crystal & space group & theory & B$_{0}$ [GPa] \\
\hline
Ba$_{2}$Sb$_{2}$O$_{5}$ & P2$_{1}$/c, no. 14 & MACE-MPA-0+D3(BJ) (machine-learned potential) & 63 \\